First-principles data

With r²SCAN+U with independent particles and r²SCAN+U's gap, at 589 nm, we obtain for triclinic Gd2Mo4O15 in P-1 a birefringence at 589 nm, if that lies below the direct gap of 0.081 and a refractive index at 589 nm, if that lies below the direct gap of 2.25. With r²SCAN+U with independent particles and r²SCAN+U's gap, at 589 nm, we obtain for monoclinic Cu(IO3)2 in P21 a birefringence at 589 nm, if that lies below the direct gap of 0.335 and a refractive index at 589 nm, if that lies below the direct gap of 2.34. With r²SCAN+rVV10 with independent particles and HSE06's gap, at 589 nm, we obtain for trigonal Rb2AgRhCl6 in P-3m1 a birefringence at 589 nm, if that lies below the direct gap of 0.033 and a refractive index at 589 nm, if that lies below the direct gap of 1.92. Calculations on Zr3O3N2 in Cmcm with r²SCAN+rVV10 with independent particles and HSE06's gap, at 589 nm yield a birefringence at 589 nm, if that lies below the direct gap of 0.189 and a refractive index at 589 nm, if that lies below the direct gap of 2.33. Calculations on rhombohedral Ca3MoO6 in R-3 with r²SCAN with independent particles and G0W0's gap, at 589 nm yield a birefringence at 589 nm, if that lies below the direct gap of 0.028 and a refractive index at 589 nm, if that lies below the direct gap of 2.05. With r²SCAN with independent particles and HSE06's gap, at 589 nm, we obtain for rhombohedral KInO2 in R-3m a birefringence at 589 nm, if that lies below the direct gap of 0.075 and a refractive index at 589 nm, if that lies below the direct gap of 1.89. With r²SCAN with independent particles and HSE06's gap, at 589 nm, we obtain for orthorhombic BaSeO4 in Pnma a birefringence at 589 nm, if that lies below the direct gap of 0.033 and a refractive index at 589 nm, if that lies below the direct gap of 1.75. With r²SCAN+rVV10 with independent particles and HSE06's gap, at 589 nm, we obtain for 8H-SiC in P63mc a birefringence at 589 nm, if that lies below the direct gap of 0.034 and a refractive index at 589 nm, if that lies below the direct gap of 2.57. With r²SCAN+U with independent particles and r²SCAN+U's gap, at 589 nm, we obtain for murdochite-type Ni6MnO8 a birefringence at 589 nm, if that lies below the direct gap of 0.017 and a refractive index at 589 nm, if that lies below the direct gap of 2.51. With r²SCAN with independent particles and HSE06's gap, at 589 nm, we obtain for monoclinic GePN3 in Cc a birefringence at 589 nm, if that lies below the direct gap of 0.104 and a refractive index at 589 nm, if that lies below the direct gap of 2.05. With r²SCAN with independent particles and HSE06's gap, at 589 nm, we obtain for Al8GeO14 in Pmc21 a birefringence at 589 nm, if that lies below the direct gap of 0.002 and a refractive index at 589 nm, if that lies below the direct gap of 1.63. With r²SCAN with independent particles and HSE06's gap, at 589 nm, we obtain for rhombohedral Cd2SiO4 in R-3 a birefringence at 589 nm, if that lies below the direct gap of 0.025 and a refractive index at 589 nm, if that lies below the direct gap of 1.74.